Computed values

amorphous phase of GeSe, reaction Ge-Ge + H2O → Ge-OH + H-Ge of one molecule with one Ge-Ge bond, at the bond with the lowest-energy activated complex found by PBE0-D3(BJ) on r2SCAN+rVV10 geometries (remark: barely checked against measurements; a learned potential made the glass; probably about 0.2 eV too low, to judge by coupled cluster on molecules) → activation energy relative to the molecule's lowest-energy state next to the bond 0.48 eV
amorphous-phase HfF₄, ligand transfer F* + SnCl4 → Cl* + SnFCl3, which hands Cl to a top Hf atom (originally bonded to 6 F), surface area of 1.39 nm² per cell by HSE06-D3(BJ)//r2SCAN+rVV10 (remark: r2SCAN+rVV10 missed its lab check on barriers; a higher saddle may lie on the way; a lower path may exist; one site of one small amorphous model) → activation barrier relative to the adsorbed state 0.31 eV, transition-state energy vs. reactants at infinite separation -0.43 eV, reverse reaction barrier with the products still adsorbed 0.00 eV, overall activation energy with desorption included, taken as the largest climb from any state to a later one 1.28 eV